compound	space group	functional	remark	static permittivity
K$_{2}$As$_{2}$SnS$_{6}$	P-3	LDA	-	12.4
strontium zinc nitride Sr$_{2}$ZnN$_{2}$	I4/mmm	GGA-PBEsol	doubtful	17.4
YScInN3	I4mm	GGA-PBE	doubtful	101.3
Sr2ZrTiO6	I4/m	r2SCAN+D3(BJ)-ATM	-	67.1